[DFT-r2SCAN] intermetallic HfPd4In3 (100) surface (I4/mmm), 11.6 Å film: WF = 4.5 eV
[HSE03] HfZr2STe5 (Cm), ultrathin sheet, 2 layers: WF = 4.9 eV